{"formula": "slab model of the orthorhombic Pca21 Hf0.5Zr0.5O2 (101) surface (free-standing, 8 cation layers)", "case": "P ∥ c, alternating Hf/Zr planes, 3 HF(ads)/37 Å² on each face", "xc": "r2SCAN+rVV10", "remark": "not checked against measurements; it may have no barrier to the lower form; sensitive to the arrangement of H; only metastable; the k-mesh can miss a band edge", "electron affinity of the P+ face measured from the bulk E_C [eV]": 1.49, "electron affinity χ of the negatively poled surface, referenced to the bulk conduction band minimum [eV]": 3.97}